Simulation summary

| Compound | Symmetry | System | Method | Remark | Result |
|---|---|---|---|---|---|
| CuAu-ordered GaAlAs2 | - | Ba_Al, an ordered alloy, in the growth that favours it most, with chemical potentials relative to the elements of -2.64 eV for Ba and -1.1 eV for Al | r²SCAN with HSE06 band edges + a polaron self-interaction correction | not converged with the cell's size; not checked against measurements | ΔE_f(q = 0) with the Fermi energy at the VBM 3.51 eV |
| zinc-blende gallium monoarsenide | F-43m | (Va_As + Sn_Ga) complex, charge +1, spin 1/2, about Cs symmetry, nucleus: Sn with 3 As at 2.71 to 2.73 Å, part of the defect, 3.32 Å from the atom with the most spin | DD-PBE0 on HSE06 geometries | this charge is never the stable one | site spin magnetisation (Voronoi-cell integration) 0.086 electrons |
| wurtzite Al0.67Sc0.33N with Ti on 8.33% of the cation sites and C on 8.33% of the anion sites | - | stress-free, one quasi-random Al28Sc16Ti4C4N44 cell, uniform polarization reversal through the layered hexagonal structure | PBEsol | the same calculation in r2SCAN+rVV10 missed its lab check; real films switch at far lower fields | intrinsic E_c from the steepest slope of the path (forward) 6.1 MV/cm; E_c (intrinsic, max. path slope, backward) 3.1 MV/cm |
| ZB GaN containing 12.5% lithium and 12.5% tantalum (cation basis) | - | stress-free, one quasi-random Ga36Li6Ta6N48 cell | LDA | not checked against measurements | total energy relative to the wurtzite structure -47.1 meV per formula unit |
| ZrF4 (β polymorph), (100) surface | - | reaction Zr(dmae)3* + F* → Zr vacancy + ZrF(dmae)3(g) (dmae = 2-dimethylaminoethoxide) at a top Zr atom (originally bonded to 6 F), 1.54 nm² cell | HSE06-D3(BJ)//r²SCAN+rVV10 | not checked against measurements; a state may be metastable | desorption energy (E_des) of the etch product 3.69 eV |
| amorphous SiO2 on amorphous InGaZnO4 (model 2) | - | O atom (bonded to 1 H at 0.96 Å, 1 Ga at 2.05 Å and 1 In at 2.07 Å; bonded to the added H; 0.9 Å into the amorphous InGaZnO4 from the interface) at interstitial H (charge +1; 0.6 Å into the amorphous InGaZnO4 from the interface) in a stack | r²SCAN ΔSCF on HSE06 geometries | atoms' shifts narrowly missed their lab check; one small model of the interface; atoms move off their sites | O 1s core-level shift relative to the same atom in the defect-free structure 1.73 eV |
| a-InZnO (In:Zn = 1:1) | - | O atom (of those within 4 Å) whose 1s level changes most at an O vacancy (charge 0) | HSE06 ΔSCF on r²SCAN geometries | not checked against measurements; a learned potential made the glass; some sites may ionize in a larger cell; some sites aren't minima in HSE06; some sites include a lasting rearrangement of the glass | mean O 1s core-level binding-energy shift over 25 sites (relative to the O mean in the defect-free film) -0.05 eV; O 1s binding energy minus its mean over O atoms in the defect-free film, lowest of 25 sites -0.54 eV; ΔBE(O 1s) relative to the O mean in the defect-free film (max of 25 sites) 0.70 eV; intersite spread in the chemical shift of the O 1s photoelectron binding energy (1σ, 25 sites) 0.29 eV; O 1s core-level binding energy shift relative to the O average in the defect-free film, averaged over the 10 sites bonded to 2 In and 2 Zn -0.04 eV; O 1s core-level binding energy shift relative to the O average in the defect-free film, averaged over the 3 sites bonded to 3 In and 1 Zn 0.03 eV |
| reaction Rh(MeCp)* + H* → Rh* + MeCpH* on Rh(100) | - | MeCpH: 1-methylcyclopentadiene | harmonic transition-state theory on rev-vdW-DF2 | this method missed its lab check on barriers; a ligand is bound by another atom than usual; an adsorbate's ring lies on the surface, and has nearly left its metal; the saddle is only one stage's, and another may be higher; the barrier may be far too high, as the path may not begin at the reactant's lowest pose; DFT didn't follow the whole path | log10(k_f/s⁻¹) at 200 °C, per site at unit coverages -2.4; log10(k_f/s⁻¹) at 300 °C, per site at unit coverages 0.3; log10(k_f/s⁻¹) at 400 °C, per site at unit coverages 2.2 |
| five-coordinate site of α-AlF3(01-12) | - | reaction Al(acnac)2* + F* + Hacnac(g) → Al(acnac)3* + HF(g) (acnac = 4-iminopent-2-en-2-olate) at a top Al atom (originally bonded to 5 F), 1.92 nm² cell | ωB97M-V//r²SCAN+rVV10 | not checked against measurements; a state may be metastable | ΔE_rxn for the ligand-uptake step 1.26 eV |
| SiH3SiH2 adsorbed on Si-terminated Mo3Si(110) precovered with 4.4 Cl per nm² | - | 1.35 nm² cell | rev-vdW-DF2 | this method missed its lab check on clean surfaces; the layer rearranges into a higher form than its reference, and a lower one may exist; an adsorbate has partly split; an adsorbed state may be short-lived | energy of formation from SiH4(g) and H2(g) -2.01 eV; E_ads − E_ads(clean surface), positive if weaker -0.07 eV |
| a-SiO2 surface at a coverage of 4.1 OH/nm² | - | band of the bend of OH bonded to Si (the highest in wavenumber of 3 such; one mode per cell) at the reacting site before the step O-H* + (O)2Hf(NEtMe)2* → (O)3Hf(NEtMe)* + HNEtMe (earlier: Hf(NEtMe)4 binds at O-H and loses NEtMe as HNEtMe, then the grafted group loses NEtMe as HNEtMe to another O-H), 1.5 nm² cell | PBEsol | not checked against measurements; one small patch, and a learned potential made the glass; rough, from few k-points | in-plane infrared intensity I_x + I_y per cell 120 km/mol |
| argutite (germanium(IV) oxide) | - | N_O, net spin 1 μB at charge +2 and 0 μB at charge +1, in a metastable form at charge +2 | r2SCAN | one charge is never the lowest (negative U); one charge would lose its carrier to a band; such energies were too low in their lab check | vertical emission energy for radiative capture of an electron by the defect in charge state +2 0.88 eV; vertical excitation energy from the VBM to the defect level, initial charge state +2 1.63 eV |